clean Si(111)-2×2 with adatoms, gain peak (mostly the symmetric C-H stretch of CH3 bonded to Si) in the infrared difference spectrum (after less before, reacting groups only, field normal to the surface, 20 cm-1 line width) of the step SiH3CH3(g) → SiH2CH3* + H* (at an adatom and the nearest rest atom (bare Si and bare Si)), cell area 1.5 nm² / r²SCAN+rVV10 (remark: the product may have lower forms) / ω_harm: 3018 cm^-1
beta-Si3N4, nearest-neighbor C_Si–C_Si pair, charge +1, Cs symmetry, local vibrational mode: the 3rd highest of 5, in a phonon gap / PBEsol at r²SCAN's lattice (remark: its lab check passed, but had no case like this) / harmonic vibrational wavenumber: 788 cm^-1
clean Si0.75Ge0.25(001)-2×1, band of the bend of SiH bonded to Ge and two Si (2 modes per cell) at the reacting site after the step GeH4(g) → GeH3* + H* (at the two atoms of one dimer (bare Si and bare Si)), 2.4 nm² cell / PBEsol (remark: the product may have lower forms) / harmonic freq. (intensity-weighted avg.): 579 cm^-1
(101)-oriented alpha-cristobalite SiO2 with 4.9 Q3 Si-OH surface sites per nm², band of the bend of OH bonded to Si (mixed with the motion of the slab's own bonds; the higher in wavenumber of 2 such; 3 modes per cell) at the reacting site before the step Mo(CO)6 → Mo(CO)5* + CO, cell area 1.6 nm² / rev-vdW-DF2 (remark: such values missed their lab check in r2SCAN+rVV10) / harmonic freq. (intensity-weighted avg.): 961 cm^-1
2H-WS2 in P63/mmc, #194, nearest-neighbor N_S–Cl_S pair, 2H polytype, at the measured lattice, charge 0, C3v symmetry, local vibrational mode: the 3rd highest of 3, mostly of atoms other than the defect's N, in a phonon gap / PBEsol (remark: its lab check passed, but had no case like this) / harmonic vibrational wavenumber: 195 cm^-1
α-Al2O3 in R-3c, #167, N_i, charge 0, C1 symmetry, local vibrational mode: the only one found about its light atoms, mainly a stretch of O-N / r²SCAN (remark: its lab check passed, but had no case like this) / harmonic vibrational wavenumber: 1322 cm^-1 / harmonic LVM frequency (defect nitrogen as ¹⁵N instead of ¹⁴N): 1300 cm^-1 / ω_harm (¹⁶O→¹⁸O, one O at 1.33 Å from defect N): 1286 cm^-1
clean GaN(10-10), band of the N-H stretch of NH bonded to three Ga (one mode per cell) at the reacting site after the step H2O(g) → OH* + H* (at two bonded surface atoms (bare Ga and bare N)), 1.3 nm² cell / rev-vdW-DF2 (remark: the product may have lower forms) / ω_harm: 3322 cm^-1
gaseous MoHF2⁺, triplet, cation of: difluorohydridomolybdenum / ωB97X-D3(BJ) / harmonic vibrational frequency of mode 1 of 6 (ascending order): 78 cm^-1 / harmonic vibrational frequency of mode 2 of 6 (ascending order): 194 cm^-1 / harmonic vibrational frequency of mode 3 of 6 (ascending order): 636 cm^-1 / harmonic vibrational frequency of mode 4 of 6 (ascending order): 801 cm^-1 / harmonic vibrational frequency of mode 5 of 6 (ascending order): 838 cm^-1 / harmonic vibrational frequency of mode 6 of 6 (ascending order): 2066 cm^-1
m-ZrO2, N_i, charge +2, C1 symmetry, local vibrational mode: the highest of 2 / PBEsol at r²SCAN's lattice (remark: its lab check passed, but had no case like this) / harmonic vibrational wavenumber: 1083 cm^-1
Ge, nearest-neighbor H_i–In_Ge pair, at the measured lattice, charge 0, Cs symmetry, local vibrational mode: the highest of 3, mainly a stretch of Ge-H / PBEsol (remark: the cell may be too small; rough, as the stretch pulls hard on its neighbours) / harmonic frequency calculated in the 64-atom host supercell with one k-point: 1844 cm^-1
gaseous HfBr2, name: hafnium dibromide / ωB97X-D3(BJ) / harmonic vibrational frequency of mode 1 of 4 (ascending order): 15 cm^-1 / harmonic vibrational frequency of mode 2 of 4 (ascending order): 17 cm^-1 / harmonic vibrational frequency of mode 3 of 4 (ascending order): 230 cm^-1 / harmonic vibrational frequency of mode 4 of 4 (ascending order): 288 cm^-1
monoclinic HfO2, nearest-neighbor H_i–Si_Hf pair, charge +1, C1 symmetry, local vibrational mode: the highest of 6, mainly a stretch of O-H / RPBE at r²SCAN's lattice (remark: rough, as the stretch pulls hard on its neighbours) / harmonic vibrational wavenumber: 3174 cm^-1
hydroxylated β-Ga2O3(010), with 5.8 terminal OH and 5.8 bridging OH per nm², band of the bend of OH bonded to two Ga (mixed with the bend of OH bonded to Ga; the 5th highest in wavenumber of 6 such; 5 modes per cell), 1.4 nm² cell / rev-vdW-DF2 (remark: such values missed their lab check in r2SCAN+rVV10) / harmonic freq. (intensity-weighted avg.): 868 cm^-1
4H-SiC, C_i, 4H polytype, charge 0, Cs symmetry, local vibrational mode: the 3rd highest of 4, mostly of atoms other than the defect's C / PBEsol at r²SCAN's lattice (remark: the ground state's spin is unsure) / harmonic vibrational wavenumber: 993 cm^-1
gaseous GeHF2⁻, singlet, anion of: difluorogermyl radical / ωB97X-D3(BJ) / harmonic vibrational frequency of mode 1 of 6 (ascending order): 224 cm^-1 / harmonic vibrational frequency of mode 2 of 6 (ascending order): 522 cm^-1 / harmonic vibrational frequency of mode 3 of 6 (ascending order): 550 cm^-1 / harmonic vibrational frequency of mode 4 of 6 (ascending order): 695 cm^-1 / harmonic vibrational frequency of mode 5 of 6 (ascending order): 745 cm^-1 / harmonic vibrational frequency of mode 6 of 6 (ascending order): 1696 cm^-1
bixbyite In2O3 in Ia-3, #206, nearest-neighbor H_i–Al_In pair, charge +1, C1 symmetry, local vibrational mode: the 2nd highest of 4, a bend or wag of H across its bond to O / HSE06 at r²SCAN's lattice / harmonic vibrational wavenumber: 985 cm^-1